First-principles data

With r2SCAN, we obtain for an O vacancy in a TiN(001)/monoclinic ZrO$_{2}$(010)/TiN(001) stack (in monoclinic ZrO$_{2}$, 7.2 Å from the outermost electrode layer at interface 1, site with 3 Zr nearest neighbours, areal density 9.2×10¹³ cm⁻²) (remark: one site in one model; includes a wider rearrangement of the stack; not checked against measurements) a scavenging energy to move this site's O into the electrode (negative if favourable) (on an inner site of the electrode's N in its middle plane, which is pushed towards the interface or into it) of 7.54 eV.